Simulation summary

PBE run on ScTcC2 [R-3m] finished: density = 6.39 g/cm³, energy above competing phases = 192 meV/atom, cohesive energy = 6.85 eV/atom, states at Fermi level = 0.28 per eV per atom
PBE run on Cs2Pt3Te2Se2 [Fmm2] finished: density = 6.86 g/cm³, energy above competing phases = 3 meV/atom, cohesive energy = 3.80 eV/atom
r²SCAN+rVV10 run on LaYBr6 [R3] finished: density = 4.00 g/cm³, energy above competing phases = 62 meV/atom, cohesive energy = 4.34 eV/atom
r²SCAN+rVV10 run on sodium antimony disulfide [Cc] finished: density = 3.54 g/cm³, energy above competing phases = 18 meV/atom, cohesive energy = 3.31 eV/atom; vs measured: NaSbS2 (β, NaCl type, high-temperature modification, Fm-3m): density 3.6 g/cm³ (X-ray density)
r2SCAN run on Li2ZnGeS4 [Pmn21] finished: density = 2.92 g/cm³, energy above competing phases = 9 meV/atom, cohesive energy = 3.57 eV/atom; vs measured: Li2ZnGeS4 (α, orthorhombic): density 2.922 g/cm³ (X-ray density)
r2SCAN run on LaAu2Al2 [P4/nmm] finished: density = 9.37 g/cm³, energy above competing phases = -43 meV/atom, cohesive energy = 4.42 eV/atom, states at Fermi level = 0.54 per eV per atom
r²SCAN+rVV10 run on anti-Ruddlesden-Popper Ca4Sb2O finished: density = 3.95 g/cm³, cohesive energy = 4.35 eV/atom
r²SCAN+rVV10 run on Cs2PdS2 [Immm] finished: density = 5.08 g/cm³, energy above competing phases = -42 meV/atom, cohesive energy = 3.52 eV/atom